Calculated properties

1. CoI3 in #148, 2D form, 3-layer-thick film: DFT-HSE06 E_vac − E_VBM 6.02 eV
2. CuNiO7V2 in #9: DFT-HSE06 net magnetic moment μ 0.27 μB per atom
3. calcium metagermanate wollastonite in #2, substitutional selenium impurity at the oxygen site (Se_{O}) (site 8 of 9), sublattice concentration 1/18: DFT-PBEsol computed largest gap near EF 3.054 eV, computed gap between the highest occupied and lowest unoccupied levels 3.054 eV
4. Sn3Se4 in R-3m: r²SCAN+rVV10 enthalpy of formation -0.42 eV per atom
5. P2Sb2Sc5Se in #12: MS0 (remark: doubtful: it includes the strain energy of another functional's geometry) mixing enthalpy with respect to I4/m Sc5Sb4Se and I4/m Sc5P4Se 48.79 meV atom⁻¹
6. Hf3Ti2W in Cmmm: DFT-HSE06 computed band gap Eg 0.00 eV
7. WPd4 in I4/m: DFT-r2SCAN a 6.215 Å, unit-cell parameter c 3.831 Å, crystal density 13.68 g/cm3, mean NN distance 2.714 Å, minimum interatomic distance 2.712 Å
8. C4SiTa2Ti in #156: DFT-PBEsol (remark: without LO-TO splitting) highest-frequency Γ mode without LO–TO splitting 716 cm^-1